Simulation summary

With r²SCAN+rVV10, we obtain for cubic zinc monoarsenide [F-43m, #216] a ΔE_f of 0.04 eV atom⁻¹. Calculations on monoclinic AlMgF5 [C2/c, #15] with r²SCAN+rVV10 yield a ρ_calc of 3.16 g/cc, a decomposition energy (negative if stable) of 49 meV per atom and an atomization energy per atom of 5.27 eV atom⁻¹. With DFT (r2SCAN), we obtain for monoclinic Nb5N7 [C2/m, #12] a ρ_calc of 6.74 g/cc, a decomposition energy (negative if stable) of 55 meV per atom, an atomization energy per atom of 6.60 eV atom⁻¹ and a N(E_F) of 0.18 per eV per atom. Calculations on cubic GaZr3H [Pm-3m, #221] with DFT (PBE) yield an average volume per atom of 16.9 A^3/atom. With DFT (r2SCAN), we obtain for trigonal Mo2HgPbS4 [P-3m1, #164] an average volume per atom of 22.5 A^3/atom. With DFT (r2SCAN), we obtain for trigonal dibarium nitride [P-3m1, #164] a ΔE_f of -0.59 eV atom⁻¹. With DFT (r2SCAN), we obtain for orthorhombic Mn2TaB4 [Immm, #71] a ΔE_f of -0.60 eV atom⁻¹. Calculations on Ta3AlC2 [P63/mmc] with DFT (PBEsol) yield a logarithmic average phonon frequency ω_log of 23.6 meV and a λ⟨ω²⟩ of 131 meV². Calculations on orthorhombic VCuO2F2 [Cmcm, #63] with hybrid DFT (HSE06) yield a calculated min. direct gap of 0.74 eV. Calculations on tetragonal BaLi2SiS4 [I-42m, #121] with DFT (r2SCAN) yield a net spin moment of 0.00 Bohr magnetons per atom. Calculations on monoclinic KI2Cl [P2/m, #10] with r²SCAN+rVV10 yield a net spin moment of 0.00 Bohr magnetons per atom. Calculations on orthorhombic Co2ZnNaO4 [Imma, #74] with a learned potential, on a structure that the potential relaxed and DFT didn't yield a volume after relaxation with a machine-learning interatomic potential instead of DFT of 9.38 A^3/atom, a MLFF formation energy E_form of the MLFF-optimised structure without DFT re-optimisation of -1.527 eV atom⁻¹ and a ΔE_MLIP vs. competing phases (MLIP-relaxed, not DFT-relaxed) of 37 meV per atom.